Simulation summary

We ran HSE06 on TaWAu in No. 129 (remark: doubtful: it includes the strain energy of another functional's geometry) and found that its formation energy per atom is -0.04 eV/atom.
We ran LDA on the CaCo<sub>2</sub>As<sub>2</sub> (100) surface in No. 129 (thickness t = 8.1 Å) and found that its average DOS within approximately ±0.2 eV of the Fermi level is 0.856 states/eV per atom and its largest single-site spin moment (m<sub>max</sub>) is 0.008 μ_B.
When the MnCoCdSi (110) surface in No. 99 (thickness t = 3.9 Å) is calculated with PBEsol, the calculated band gap is 0.00 eV.
When the SrGeF (11-20) surface in No. 166 (thickness t = 8.1 Å) is calculated with HSE06, the calculated band gap is 0.74 eV.
We ran r2SCAN on BaSrCa<sub>2</sub>Sb<sub>2</sub>O in No. 44 and found that its incompressibility is 38 GPa.
We ran PET-OMat-S (machine-learned potential) on substitutional Ni on the Si site in Zr<sub>2</sub>Si in No. 140 (1 in every 8 substituted) and found that its substitutional energy is 1.77 eV.
We ran r2SCAN+rVV10 on substitutional Ge on the Sn site in SnTe in No. 62 (1 in every 16 substituted) and found that its substitutional energy is 0.57 eV.
We ran SevenNet-l3i5 (machine-learned potential) on a neutral Mg antisite on the Ga site in ordered Mg<sub>0.75</sub>Zn<sub>0.25</sub>Ga in No. 2 (32-site supercell, all Δμ = 0 relative to the elemental phases) and found that its E<sub>f</sub> is 0.17 eV.